Calculated properties

## Bi2Te2Se [Cm]
r²SCAN+rVV10 results
remark: doubtful: it includes the strain energy of another functional's geometry
energy of mixing from Bi2Te3 and Bi2Se3 in the R3m structure: 11.50 meV/atom